Calculated properties

[DFT-LDA] niobium(II) sulfide (P-6m2, #187): mean density of states in a window of roughly ±0.2 eV centred on EF = 0.590 states/eV per atom, Fermi-surface average of vF = 5.867 10⁵ m/s
[r²SCAN] Al4P2AsSb (Amm2, #38), -0.75% equibiaxial strain in (001): lattice constant a = 3.997 Å, unit-cell edge length b = 8.001 Å, lattice parameter c = 11.49 Å, crystallographic density Dx = 3.314 g/cm³, average nearest-neighbour interatomic distance = 2.423 Å, shortest P–X distance (X in the first shell) = 2.371 Å
[GGA-PBEsol] In2V2N (R-3m, #166) (remark: without LO-TO splitting): highest phonon wavenumber at q = 0 (without LO–TO splitting) = 616 cm⁻¹
[GGA-PBEsol] Ga2Al3N4P (Imm2, #44): longitudinal sound velocity vl (polycrystalline) = 8.187 km/s, polycrystalline transverse sound velocity = 4.645 km/s, elastic-constant Debye temperature TD = 666.7 K